Calculated properties

Formula	Space group	Case	Method	Lowest optical phonon at the zone centre (negative if imaginary) [cm⁻¹]
orthorhombic AgCu3Ni2Sn2	Pmm2	-	PET-OMat-S (machine-learned potential)	78.37
NiSi2	Fm-3m	at 3 GPa	PET-MAD-S 1.6 (machine-learned potential)	335.4
orthorhombic Na2NiO2	Immm	+3% axial strain in the [100] direction	PET-MAD-S 1.6 (machine-learned potential)	148.2
Sc2InYN4	P2/m	-	PET-OMat-S (machine-learned potential)	111.1
orthorhombic Sr2Ca2Sb2O	Imm2	-	DFT-r2SCAN	65.39
rock-salt SnS	Fm-3m	(001) in-plane biaxial strain of +1%	DFT-PBEsol	-29.67
rhombohedral GeBi2Te4	R-3m	at 8 gigapascals	rVV10	42.49
Mg2CdZnO4	P4/mmm	+1.5% biaxial strain in the (001) plane	SevenNet-l3i5 (machine-learned potential)	81.34